Simulation summary

Within rev-vdW-DF2, the reaction cyclo[C(CHC)CHCHCHCH]* → CHCHCHC(CH)CHC* on Ru(0001) precovered with 3.9 O per nm² (A = 1.02 nm²) (remark: this method missed its lab check on clean surfaces' barriers) is found to have a change in apparent activation energy relative to the clean surface, both measured from the gas phase of 0.85 eV.